DFT results

With r2SCAN+rVV10, we obtain for C26H36N2O4 (space group P-1) an elastic constant C11 of 38.4 GPa, an elastic constant C12 of 9.5 GPa, an elastic constant C13 of 3.5 GPa, an elastic constant C22 of 26.4 GPa, an elastic constant C23 of 12.2 GPa and an elastic constant C33 of 16.0 GPa.
With r2SCAN+rVV10, we obtain for Cs2Mg3SiAs4 (space group C222) an elastic constant C44 of 15.0 GPa, an elastic constant C55 of 27.4 GPa and an elastic constant C66 of 16.3 GPa.
With r2SCAN, we obtain for TmNiGa2 (space group Cmcm) an elastic constant C11 of 197 GPa, an elastic constant C12 of 75.9 GPa, an elastic constant C13 of 106 GPa, an elastic constant C22 of 166 GPa, an elastic constant C23 of 49.7 GPa and an elastic constant C33 of 176 GPa.
With r2SCAN+rVV10, we obtain for Ba2TiS4 (space group P21/c) an elastic constant C11 of 50.4 GPa, an elastic constant C12 of 32.9 GPa, an elastic constant C13 of 27.1 GPa, an elastic constant C22 of 61.1 GPa, an elastic constant C23 of 27.2 GPa and an elastic constant C33 of 76.5 GPa.
With r2SCAN, we obtain for Rh3IrZn4 (space group P4/mmm) an elastic constant C11 of 279 GPa, an elastic constant C12 of 165 GPa, an elastic constant C13 of 168 GPa, an elastic constant C33 of 277 GPa, an elastic constant C44 of 117 GPa and an elastic constant C66 of 119 GPa.
With r2SCAN, we obtain for CuMgP2O7 (space group P-1) an elastic constant C45 of -12.8 GPa, an elastic constant C46 of 13.0 GPa and an elastic constant C56 of -7.4 GPa.
Calculations on MgCuGa (space group P-62m) with r2SCAN yield an elastic constant C11 of 166 GPa, an elastic constant C12 of 46.4 GPa, an elastic constant C13 of 60.1 GPa, an elastic constant C33 of 95.1 GPa and an elastic constant C44 of 40.2 GPa.
Calculations on C14H20N2O10 (space group P-1) with r2SCAN+rVV10 yield an elastic constant C45 of -1.6 GPa, an elastic constant C46 of -0.9 GPa and an elastic constant C56 of 4.4 GPa.